Calculated properties

PET-OMAD-S (machine-learned potential) predicts that Ta substituting for Mo in WMoO6 [P4cc] (1 in 4) has a substitutional energy of -1.6 eV. PET-OMat-S (machine-learned potential) predicts that Ga substituting for Zn in ZnO [F-43m] (1 in 16) has a substitutional energy of -0.2 eV. MACE-MPA-0 (machine-learned potential) predicts that a lead-for-aluminum substitution (PbAl) in cubic Laves phase CaAl2 (1-in-16 replacement) has a substitutional energy of 0.5 eV. r2SCAN meta-GGA gives Al substituting for Sn in SnSi5C6 [Cm] (1 in 4) (remark: doubtful: it includes the strain energy of another functional's geometry) a substitutional energy of -1.7 eV. r2SCAN meta-GGA gives a gallium-for-zinc substitution (GaZn) in ScZnInO4 [R3m, #160] (1-in-4 replacement) a substitutional energy of 0.2 eV. r2SCAN meta-GGA predicts that a gallium-for-tin substitution (GaSn) in SnSi3Ge4 [P-43m, #215] (1-in-4 replacement) (remark: doubtful) has a substitutional energy of -0.3 eV. PET-MAD-S 1.6 (machine-learned potential) predicts that a lead-for-indium substitution (PbIn) in In2GaAlSb4 [Pmm2, #25] (1-in-8 replacement) has a substitutional energy of 0.8 eV. DFT-LDA gives Ga substituting for Zn (site 2 of 2) in MgHg3Zn2O6 [P3m1] (1 in 6) (remark: doubtful: it includes the strain energy of another functional's geometry) a substitutional energy of -1.7 eV. MACE-MPA-0 (machine-learned potential) gives an iron-for-cobalt substitution (FeCo) in CoAl (cobalt monoaluminide) [R-3m, #166] (1-in-16 replacement) a substitutional energy of 0.2 eV. MACE-MPA-0 (machine-learned potential) gives a nitrogen-for-oxygen substitution (NO) (site 4 of 4) in MgZn3O4 [P3m1, #156] (1-in-16 replacement) a substitutional energy of 3.9 eV. r²SCAN+rVV10 predicts that a magnesium-for-antimony substitution (MgSb) in AsSbSe3 [Pnma, #62] (1-in-8 replacement) (remark: doubtful: it includes the strain energy of another functional's geometry) has a substitutional energy of -1.4 eV. DFT (PBE) gives In substituting for Si (site 1 of 8) in Si8C7Ge [Pm] (1 in 16) a substitutional energy of 1.0 eV. PET-OMat-S (machine-learned potential) predicts that a germanium-for-antimony substitution (GeSb) in iron triantimonide skutterudite (1-in-24 replacement) has a substitutional energy of 0.5 eV. DFT (PBEsol) gives an aluminum-for-nickel substitution (AlNi) in KNi2Se2 [I4/mmm, #139] (1-in-10 replacement) a substitutional energy of -0.9 eV. PET-OMat-S+D3(BJ) (machine-learned potential) predicts that a bismuth-for-molybdenum substitution (BiMo) (next to 6 S) in MoSSe [P-6m2, #187] (1-in-8 replacement) has a substitutional energy of 5.4 eV. DFT (PBE) gives an aluminum-for-germanium substitution (AlGe) in HfGeO4 (hafnium germanate) [I41/a, #88] (1-in-4 replacement) a substitutional energy of -1.4 eV. PBE+D3(BJ) gives a phosphorus-for-sulfur substitution (PS) (site 2 of 2) in Mo2S2SeTe [P3m1, #156] (1-in-8 replacement) a substitutional energy of 1.5 eV. revPBE predicts that an indium-for-aluminum substitution (InAl) (site 2 of 3) in Hf8Al3Ge [P422, #89] (1-in-6 replacement) (remark: doubtful: it includes the strain energy of another functional's geometry) has a substitutional energy of 1.2 eV. DFT (PBEsol) gives a fluorine-for-oxygen substitution (FO) (site 3 of 3) in β-gallia (1-in-18 replacement) a substitutional energy of 0.8 eV. PET-MAD-S 1.6 (machine-learned potential) gives a zinc-for-gallium substitution (ZnGa) in GaAlPAs [Pmm2, #25] (1-in-8 replacement) a substitutional energy of 0.5 eV. SevenNet-0 (machine-learned potential) gives a titanium-for-gallium substitution (TiGa) (site 1 of 5) in Ga5AlAs6 [P3m1, #156] (1-in-15 replacement) a substitutional energy of -0.2 eV. DFT (PBE) gives a scandium-for-titanium substitution (ScTi) in TiWAl6 [P4/mmm, #123] (1-in-4 replacement) a substitutional energy of 0.3 eV. PET-OMAD-S (machine-learned potential) gives P substituting for Se in a sheet of Ge2S3Se (1 in 6) a substitutional energy of 1.5 eV. PET-OMat-S (machine-learned potential) gives a platinum-for-nickel substitution (PtNi) (site 2 of 3) in FeNiB [Amm2, #38] (1-in-8 replacement) a substitutional energy of 0.5 eV. PBE+D3 gives a boron-for-silicon substitution (BSi) in La2Si3O9 [P63/m, #176] (1-in-6 replacement) (remark: doubtful: it includes the strain energy of another functional's geometry) a substitutional energy of 3.0 eV. DFT (PBE) predicts that a mercury-for-indium substitution (HgIn) in InGaAsSb [R3m, #160] (1-in-7 replacement) has a substitutional energy of 1.0 eV. PET-OMat-S (machine-learned potential) gives a nickel-for-iridium substitution (NiIr) in cubic Laves phase CaIr2 (1-in-16 replacement) a substitutional energy of 0.2 eV. DFT (PBE) gives Ag substituting for Li in LiSiNO [Pca21] (1 in 8) (remark: doubtful: it includes the strain energy of another functional's geometry) a substitutional energy of 3.8 eV. PET-OMat-S (machine-learned potential) gives Zn substituting for Al in TiTaAlC [P-3m1] (1 in 8) a substitutional energy of 0.6 eV. r2SCAN meta-GGA predicts that a scandium-for-zirconium substitution (ScZr) (site 2 of 4) in Zr4PtPd3Si4 [Pm, #6] (1-in-8 replacement) (remark: doubtful: it includes the strain energy of another functional's geometry) has a substitutional energy of 0.1 eV. r2SCAN meta-GGA gives a nickel-for-cobalt substitution (NiCo) in fluorite-type cobalt disilicide (1-in-8 replacement) (remark: doubtful: it includes the strain energy of another functional's geometry) a substitutional energy of -0.2 eV. RPBE gives an aluminum-for-carbon substitution (AlC) in SiC2N4 [Pn-3m, #224] (1-in-8 replacement) a substitutional energy of 2.3 eV.